Computed values

Calculations on F4Fe2O (#121) with r2SCAN+U yield an average volume per atom of 17.8 Å³ per atom.
Calculations on As2Au3Cs3 (#63) with r2SCAN meta-GGA yield an E_form of -0.60 eV per atom.
Calculations on KNi4Se4 (#65) with r2SCAN meta-GGA (remark: the magnetic order is undecided) yield a total magnetic moment per atom of 0.00 μ_B/atom.
Calculations on CeB2C (R-3m) with r2SCAN meta-GGA yield a density ρ of 6.06 g/cm³, a ΔE vs. competing phases of -29 meV per atom, a cohesion energy of 6.59 eV per atom and a N(EF) of 0.54 per eV per atom.
With HSE06 hybrid DFT, we obtain for Cl2HfN2Ti (#25) a theoretical min. direct gap of 2.02 eV.
Calculations on CsI3Ni (#194) with r2SCAN+rVV10 yield a density ρ of 5.34 g/cm³, a ΔE vs. competing phases of 30 meV per atom and a cohesion energy of 2.90 eV per atom.
Calculations on SrI (strontium monoiodide) (#72) with r2SCAN+rVV10 yield a density ρ of 4.31 g/cm³, a cohesion energy of 3.04 eV per atom and a N(EF) of 0.248 per eV per atom.
With HSE06 hybrid DFT, we obtain for Li4SiO4 (tetralithium orthosilicate) (#218) an E_form of -2.38 eV per atom. Experiment gives Li4SiO4 (P21/m) a formation enthalpy of -552.5 kcal/mol (298 K).
Calculations on CdP3RbTl2 (#131) with r2SCAN meta-GGA yield a theoretical band gap of 0.00 eV.
With HSE06 hybrid DFT, we obtain for AgAuCl4 (silver tetrachloroaurate) (#14) a theoretical min. direct gap of 1.65 eV.
With r2SCAN meta-GGA, we obtain for AgInMg3S5 (#12) a total magnetic moment per atom of 0.00 μ_B/atom.
Calculations on LaMnGa3 (P4/nmm) with r2SCAN meta-GGA yield an E_form of -0.55 eV per atom.
With r2SCAN meta-GGA, we obtain for LiMg2Tl (#225) a total magnetic moment per atom of 0.00 μ_B/atom.
Calculations on Mg2PdSr (#63) with r2SCAN meta-GGA yield a density ρ of 3.97 g/cm³, a ΔE vs. competing phases of -17 meV per atom, a cohesion energy of 2.77 eV per atom and a N(EF) of 0.60 per eV per atom.
With DFT (PBEsol), we obtain for Br3ClLi4 (#121) a mean linear thermal expansion coefficient at 300 K (full QHA, PBEsol) of 24.0 10⁻⁶/K and a PBEsol thermal expansion mode cancellation ratio −α_neg/α_pos at 300 K of 13 %.
With HSE06 hybrid DFT, we obtain for Cl6Cs2HgNi (#139) a theoretical min. direct gap of 2.66 eV.
With r2SCAN with independent particles and HSE06's gap, at 589 nm, we obtain for Sr2WO4F2 (P-1) (gap: HSE06, wavelength: 589, thickness: 500) a refractive index n at 589 nm (below the direct band gap) of 1.77 and a birefringence at 589 nm (if below the direct band gap) of 0.027.
Calculations on O3P4S6 (#11) with r2SCAN+D4 yield an E_form of -0.83 eV per atom.
Calculations on La2NaO6Sb (#14) with DFT (PBE) yield a theoretical min. direct gap of 3.89 eV.
Calculations on CuPt11O16 (I-42m) with r2SCAN meta-GGA (remark: the magnetic order is undecided) yield a total magnetic moment per atom of 0.01 μ_B/atom.
With DFT (PBE), we obtain for rock-salt terbium monoarsenide a density ρ of 7.77 g/cm³, a ΔE vs. competing phases of -363 meV per atom and a N(EF) of 0.11 per eV per atom.
Calculations on CrMnB (Fddd) with DFT (PBE) yield a theoretical band gap of 0.00 eV.
With r2SCAN meta-GGA, we obtain for Nb3RhSe6 (#182) a theoretical band gap of 0.00 eV.
With r2SCAN+rVV10, we obtain for K2P2Pd (#63) a total magnetic moment per atom of 0.00 μ_B/atom.